cubic calcium fluoride; r2SCAN+rVV10; min. optical phonon freq. at Γ (imag. as negative) 272.4 cm⁻¹